DFT results

Task: estimate the DFT (r2SCAN) result for LiPt in Pm-3m.
Answer: D(E) averaged from about 0.2 eV below to about 0.2 eV above EF 0.325 states/eV per atom, average electron speed at the Fermi level 10.89 10⁵ m/s, Hill shear modulus 48.21 GPa, VRH Young's modulus 127.8 GPa, c11 157.7 GPa and c12 104.6 GPa

Task: estimate the PW91 result for rhombohedral Hg2PCl in R3m.
Answer: D(E) averaged from about 0.2 eV below to about 0.2 eV above EF 0.152 states/eV per atom

Task: estimate the MS2 result for V2GeSi3 in C2.
Answer: D(E) averaged from about 0.2 eV below to about 0.2 eV above EF 0.466 states/eV per atom

Q: What does rSCAN give for a sheet of MoReS2Se2 (+3% uniaxial strain in its plane, at right angles to a shortest lattice vector)?
A: The D(E) averaged from about 0.2 eV below to about 0.2 eV above EF is 0.457 states/eV per atom.

Q: What does DFT (r2SCAN) give for hexagonal WCrP2I2 in P-6m2?
A: The D(E) averaged from about 0.2 eV below to about 0.2 eV above EF is 0.629 states/eV per atom.

Task: estimate the DFT (PBE) result for tetragonal TiNbN2 in I41/amd.
Answer: D(E) averaged from about 0.2 eV below to about 0.2 eV above EF 0.477 states/eV per atom

Q: What does DFT (PBEsol) give for orthorhombic TiSiC2 in Pmm2?
A: The D(E) averaged from about 0.2 eV below to about 0.2 eV above EF is 0.397 states/eV per atom and the average electron speed at the Fermi level is 4.712 10⁵ m/s.

Task: estimate the GFN1-xTB (tight binding) result for a 2D form of NbS2 (niobium disulfide) (+3% biaxial strain in its plane).
Answer: D(E) averaged from about 0.2 eV below to about 0.2 eV above EF 1.553 states/eV per atom, strain energy 14.61 meV per atom and mean in-plane 2D stress (positive = tensile) 2.281 N/m

Q: What does DFT (r2SCAN) give for IrO2 in P42/mnm?
A: The D(E) averaged from about 0.2 eV below to about 0.2 eV above EF is 0.491 states/eV per atom.

Task: estimate the DFT (PBE) result for rhombohedral CdCuO2 in R3m (+0.5% uniaxial strain along [0001]).
Answer: D(E) averaged from about 0.2 eV below to about 0.2 eV above EF 0.800 states/eV per atom, average electron speed at the Fermi level 1.829 10⁵ m/s, spin polarization near the Fermi level -33.13 %, maximum site-projected spin moment 0.291 μB and strain energy 0.133 meV per atom

Task: estimate the DFT-LDA result for cubic WS3 (tungsten trisulfide) in Pm-3m.
Answer: D(E) averaged from about 0.2 eV below to about 0.2 eV above EF 0.609 states/eV per atom and average electron speed at the Fermi level 5.642 10⁵ m/s

Task: estimate the WC result for orthorhombic ordered Ta0.5Nb0.5As0.5P0.5 in Imm2 (+1.6% uniaxial strain along [010]).
Answer: D(E) averaged from about 0.2 eV below to about 0.2 eV above EF 0.151 states/eV per atom and average electron speed at the Fermi level 3.502 10⁵ m/s